Calculated properties

atomic Si on Ni2Si(100) (δ phase, axes b < a < c, Ni-terminated) precovered with 2.9 PF3 per square nanometre, surface cell area 1.05 nm² | rev-vdW-DF2 | shortest adsorbate-to-substrate Si–Ni bond distance 2.34 Å | shortest bond from adsorbate Si to surface Si 2.60 Å
SiH2Cl adsorbed on Ni/Si-terminated NiSi(111) precovered with 1.9 dmap per nm², 1.54 nm² cell, dmap: 1-dimethylamino-2-propoxide | rev-vdW-DF2 (remark: the layer has a lower arrangement that the search missed) | shortest adsorbate-to-substrate Si–Ni bond distance 2.24 Å | r(Si–H) within the adsorbate 1.51 Å | r(Si–Cl) within the adsorbate 2.17 Å